Simulation summary

formula	symmetry	system	method	remark	γ_surf [J m-2]
PbIn₁₅Se₈S₁₆	Pm, #6	(010) surface plane	DFT (r2SCAN)	perhaps lowered by a distortion	0.4